## YAgSe2 (P-3m1)
HSE results
calculated bandgap energy: 1.97 eV